First-principles data

Crystal	Space group	Theory	Result
La₃RuPt₂Sn₃	P6̄2m	DFT-r2SCAN	density of states at the Fermi level with spin-orbit coupling 0.59 per eV per atom
Y₄IrSeS₂	P2/m	DFT-r2SCAN	density of states at the Fermi level with spin-orbit coupling 0.57 per eV per atom
Sc₄Pt₂Zn	R3̄m	DFT-r2SCAN	density of states at the Fermi level with spin-orbit coupling 0.51 per eV per atom; spin-orbit-corrected cohesive energy E_coh 4.90 eV per atom
Fe2RhPt3	Cmmm	DFT-r2SCAN	density of states at the Fermi level with spin-orbit coupling 0.71 per eV per atom; spin-orbit-corrected cohesive energy E_coh 5.26 eV per atom
TaNb6Mo	Cmmm	DFT-r2SCAN	density of states at the Fermi level with spin-orbit coupling 1.17 per eV per atom
Tl2AgMnCl6	I4/m	r2SCAN+U+rVV10	density of states at the Fermi level with spin-orbit coupling 0.12 per eV per atom
Ag₂TeO₄	Pbam	DFT-r2SCAN	density of states at the Fermi level with spin-orbit coupling 0.03 per eV per atom
Sr₂Pt₄Ge₃P	P4̄m2	DFT-r2SCAN	density of states at the Fermi level with spin-orbit coupling 0.46 per eV per atom
CdSnAs₂	P4̄m2	r2SCAN+rVV10	density of states at the Fermi level with spin-orbit coupling 0.009 per eV per atom
ZrTaNb	Imma	DFT-r2SCAN	density of states at the Fermi level with spin-orbit coupling 1.70 per eV per atom; spin-orbit-corrected cohesive energy E_coh 6.42 eV per atom
MgIrGa	I4mm	DFT-r2SCAN	density of states at the Fermi level with spin-orbit coupling 0.27 per eV per atom
BaIr₂BP	I4mm	DFT-r2SCAN	density of states at the Fermi level with spin-orbit coupling 0.24 per eV per atom
NbPd₆Pt₂	C2/m	DFT-r2SCAN	density of states at the Fermi level with spin-orbit coupling 0.73 per eV per atom
Ra₂AgO₃	Immm	DFT-r2SCAN	density of states at the Fermi level with spin-orbit coupling 0.10 per eV per atom
La₈Co₃Ir	Cm	DFT-r2SCAN	density of states at the Fermi level with spin-orbit coupling 0.72 per eV per atom; spin-orbit-corrected cohesive energy E_coh 4.32 eV per atom
Hf₅B₆	Cmmm	DFT-r2SCAN	density of states at the Fermi level with spin-orbit coupling 0.31 per eV per atom; spin-orbit-corrected cohesive energy E_coh 6.97 eV per atom